First-principles data

- monoclinic ordered CaZn₀.₅Cd₀.₅As₀.₅P₀.₅ (space group Pm): HSE06 average bond length from P to its 7 closest atoms 2.818 Å, average bond length from As to its 7 closest atoms 2.856 Å